First-principles data

HSE06 run on pseudocubic Si3P4 (space group P-43m), V on Si's site finished: (0/-) level relative to the valence band maximum = 0.71 eV, (0/-) level's depth below the conduction band minimum = 0.31 eV
HSE06 run on tetragonal GeO2, C substitutional on O (C_{O}) (remark: further charges may be stable) finished: (0/-) level relative to the valence band maximum = 2.17 eV, (0/-) level's depth below the conduction band minimum = 1.56 eV
DD-RSH-CAM run on In2S3 (space group I4_1/amd), S-site vacancy (V_{S}), site 16h at 0 0.01 0.75 (remark: further charges may be stable) finished: (2+/0) level relative to the valence band maximum = 1.82 eV, (2+/0) level's depth below the conduction band minimum = 0.43 eV
r2SCAN with HSE06 band edges run on Mg2(SeO3)F2 (space group Pnma), Ho substitutional on Mg (Ho_{Mg}) (remark: further charges may be stable; 4f levels left out) finished: (+/-) level relative to the valence band maximum = 4.43 eV, (+/-) level's depth below the conduction band minimum = 2.38 eV
r2SCAN with HSE06 band edges run on HfZrO4 (space group P2_1), Hf self-interstitial (Hf_{i}) (remark: further charges may be stable) finished: (+/0) level relative to the valence band maximum = 4.20 eV, (+/0) level's depth below the conduction band minimum = 1.51 eV
r²SCAN run on hexagonal La2O3 (space group P-3m1), C on La's site (remark: C_La(-3) can rearrange into a lower defect; C_La can rearrange into a lower defect; the host may rearrange around C_La(-4); the host may rearrange around C_La(-3)) finished: (3-/4-) level relative to the valence band maximum = 3.30 eV
HSE06 run on Bi4V2O11 (space group P-1), interstitial Bi (remark: further charges may be stable) finished: (3+/2+) level relative to the valence band maximum = 2.13 eV, (3+/2+) level's depth below the conduction band minimum = 1.17 eV, (2+/+) level relative to the valence band maximum = 3.12 eV, (2+/+) level's depth below the conduction band minimum = 0.18 eV
r2SCAN with HSE06 band edges run on zinc-blende AlAs (space group F-43m), Be on Al's site finished: (0/-) level relative to the valence band maximum = 0.10 eV, (0/-) level's depth below the conduction band minimum = 2.00 eV
HSE06 run on Ba4Sb6O19 (space group I23), O-site vacancy (V_{O}), site 2a at 0 0 0 (remark: further charges may be stable) finished: (2+/+) level relative to the valence band maximum = 2.57 eV, (2+/+) level's depth below the conduction band minimum = 0.21 eV, (+/0) level relative to the valence band maximum = 2.73 eV, (+/0) level's depth below the conduction band minimum = 0.05 eV
HSE06 run on Y2WO6 (space group P212121), O vacancy, site 4a at 0.08 0.84 0.03 (remark: further charges may be stable) finished: (2+/0) level relative to the valence band maximum = 3.98 eV, (2+/0) level's depth below the conduction band minimum = 1.01 eV
r2SCAN with HSE06 band edges run on Cd2SiAs4 (space group Pnma), Ge substitutional on As (Ge_{As}), site 4c at 0.11 0.25 0.43 finished: (0/-) level relative to the valence band maximum = 0.02 eV, (0/-) level's depth below the conduction band minimum = 0.75 eV
r²SCAN run on 4H-SiC (space group P63mc), Cl on C's site next to vanadium (V, which isn't a vacancy) on Si's site (remark: Cl_C–V_Si(+4) may not be converged; at or just beyond a band edge in HSE06) finished: (4+/3+) level relative to the valence band maximum = -0.11 eV
r2SCAN with HSE06 band edges run on Ag2GaBS4 (space group I-4), interstitial H atom (H_{i}) finished: (+/-) level relative to the valence band maximum = 1.37 eV, (+/-) level's depth below the conduction band minimum = 1.45 eV
DD-RSH-CAM run on wurtzite ZnO, Sc substitutional on Zn (Sc_{Zn}) (remark: further charges may be stable) finished: (+/0) level relative to the valence band maximum = 3.89 eV, (+/0) level's depth below the conduction band minimum = 0.03 eV
DD-RSH-CAM run on Cd3ZnS4 (space group P-43m), interstitial H atom (H_{i}) finished: (+/-) level relative to the valence band maximum = 2.58 eV, (+/-) level's depth below the conduction band minimum = 0.35 eV
r2SCAN with HSE06 band edges run on TiSn3O8 (space group Immm), Al substitutional on Ti (Al_{Ti}) (remark: further charges may be stable) finished: (0/-) level relative to the valence band maximum = 0.78 eV, (0/-) level's depth below the conduction band minimum = 2.99 eV